First-principles data

Compound	Space group	Theory	Remark	net spin moment [μB per atom]
holmium cobalt silicide (HoCo2Si2)	I4/mmm	r2SCAN+rVV10	4f moments left out	0.00
In3CuSb2Te2	P-4m2	DFT-HSE06	-	0.00
lanthanum lead nitride (La3PbN)	Pm-3m	r2SCAN+rVV10	-	0.00
AgBiOS	P4/nmm	r2SCAN+rVV10	-	0.00